According to r2SCAN-D4/SMD//B3LYP-D4, rupture of the silicon–carbon bond of the low-k organosilicate model compound Si(OSiH3)(OH)2-CH3 by HF in an aqueous medium (associative pathway, 3 additional explicit waters, etchant concentration 1 mol/L) (remark: this method missed its lab check) has a ΔG(separated reactants → reactant complex) at 25 °C of 12.7 kJ/mol, a free energy of TS1 with respect to the isolated reactants at 25 °C (Si–F formation with 4 H transfers) of 109.0 kJ/mol, a ΔG(separated reactants → intermediate adduct) at 25 °C of 44.3 kJ/mol, a free energy of the second transition state (Si–C bond breaking, 3 hydrogen transfers) with respect to the isolated reactants at 25 °C of 146.2 kJ/mol and a product-complex free energy at 25 °C, referenced to the free reactants of -99.0 kJ/mol.
According to PBE0-D3(BJ)/SMD//B3LYP-D4, aqueous Ga-O scission with HF as the etching species (Ga(OH)2(H2O)-OGa(OH)2(H2O) cluster for Ga2O3) (microsolvated by 3 extra waters, 1 mol/L etchant, metal binds the entering ligand first) (remark: this method missed its lab check; includes the metal's uptake of water; the metal may hold too few waters; forms with a further bridge, which can be much lower, were left out) has a ΔG(separated reactants → reactant complex) at 25 °C of -14.2 kJ/mol, an activation free energy from the separated reactants to the first transition state (Ga–F bond formation) at 25 °C of 17.9 kJ/mol, a G(intermediate) − G(separated reactants) at 25 °C (bond intact, new non-aqua ligand on the metal) of -29.1 kJ/mol, a G(TS2) − G(separated reactants) for the Ga–O bond-breaking step at 25 °C of 6.7 kJ/mol and a product-complex free energy at 25 °C, referenced to the free reactants of -21.1 kJ/mol.
According to ωB97M-V/SMD//B3LYP-D4, Si–N bond cleavage by aqueous OH⁻ in the silicon nitride cluster model SiH(OH)2-NHSiH3 (associative pathway, 3 additional explicit waters, etchant concentration 1 mol/L) (remark: this method missed its lab check) has a ΔG(separated reactants → reactant complex) at 25 °C of -5.3 kJ/mol, a free energy of TS1 with respect to the isolated reactants at 25 °C (Si–O formation with 2 H transfers) of 41.9 kJ/mol, a relative free energy ΔG of the adduct IM1 at 25 °C (separated reactants taken as zero) of 13.4 kJ/mol, a Gibbs energy ΔG of transition state 2 (transfer of hydrogen) relative to the infinitely separated reactants at 25 °C of 42.7 kJ/mol, a ΔG of the second intermediate vs. separated reactants (adduct, 25 °C) of 34.7 kJ/mol and a product-complex free energy at 25 °C, referenced to the free reactants of -38.2 kJ/mol.
At the PBE0-D3(BJ)/SMD//B3LYP-D4 level, the aqueous cleavage of the Si-Si bond of SiH3-SiH3 (a cluster model of silicon) by water (helped by HF) (explicit solvation by 3 extra waters, 1 molar etchant, direct channel, not via an adduct) (remark: this method missed its lab check) shows a ΔG(separated reactants → reactant complex) at 25 °C of 27.5 kJ/mol, a ΔGTS vs. isolated reactants (Si–O formation + Si–Si scission + 5 H transfers, T = 25 °C) of 137.6 kJ/mol and a product-complex free energy at 25 °C, referenced to the free reactants of -29.4 kJ/mol.
At the LC-ωPBE-D3(BJ)/SMD//B3LYP-D4 level, Sn-O bond breaking by OH⁻(aq) in SnO2 modeled as a Sn(OH)3-OSn(OH)3 cluster (hydrolysis in 1 M etchant with 4 extra explicit solvent waters) (remark: this method missed its lab check; includes the metal's uptake of water; the metal may hold too few waters; forms with a further bridge, which can be much lower, were left out) shows a ΔG(separated reactants → reactant complex) at 25 °C of -124.5 kJ/mol, a ΔGTS relative to the free reactants for Sn–O bond scission at 25 °C of -80.7 kJ/mol and a product-complex free energy at 25 °C, referenced to the free reactants of -95.1 kJ/mol.
At the ωB97M-V/SMD//B3LYP-D4 level, aqueous Si-O scission with H2SO4 as the etching species (Si(OSiH3)F2-OSiH3 cluster for SiO2) (3 additional explicit water molecules, 1 M preassociated etchant, associative pathway) (remark: this method missed its lab check) shows a ΔG(separated reactants → reactant complex) at 25 °C of 34.2 kJ/mol, an activation free energy from the separated reactants to the first transition state (Si–O bond formation) at 25 °C of 56.5 kJ/mol, a relative free energy ΔG of the adduct IM1 at 25 °C (separated reactants taken as zero) of 53.5 kJ/mol, a ΔG of the second intermediate vs. separated reactants (adduct, 25 °C) of 70.5 kJ/mol and a product-complex free energy at 25 °C, referenced to the free reactants of 54.3 kJ/mol.
According to DLPNO-CCSD(T)/CBS//B3LYP-D4 plus ωB97M-V/SMD solvation, water-induced Si–F bond rupture facilitated by HF in Si(OSiH3)3–F (a cluster mimicking fluorinated SiO2) under aqueous conditions (associative pathway, 3 additional explicit waters, etchant concentration 1 mol/L) (remark: this method missed its lab check) has a ΔG(separated reactants → reactant complex) at 25 °C of 32.1 kJ/mol, a ΔG(separated reactants → intermediate adduct) at 25 °C of 83.0 kJ/mol, a G(TS2) − G(separated reactants) for the Si–F bond-breaking step at 25 °C of 98.3 kJ/mol and a product-complex free energy at 25 °C, referenced to the free reactants of 55.8 kJ/mol.
At the ωB97M-V/C-PCM//B3LYP-D4 level, the cleavage of the Si–C bond in SiF3-CH(SiH3)2 (model cluster for SiC or SiCO) by aqueous OH⁻ (associative pathway, 3 additional explicit waters, etchant concentration 1 mol/L) (remark: this method missed its lab check) shows a ΔG(separated reactants → reactant complex) at 25 °C of 37.4 kJ/mol, a relative free energy ΔG of the adduct IM1 at 25 °C (separated reactants taken as zero) of -68.1 kJ/mol, a Gibbs energy of the second transition state relative to the separated reactants (Si-C breaks, 25 °C) of 51.3 kJ/mol, a free energy of intermediate 2, with the bond cleaved and a new group on the centre, relative to the isolated reactants at 25 °C of 38.8 kJ/mol and a product-complex free energy at 25 °C, referenced to the free reactants of -148.2 kJ/mol.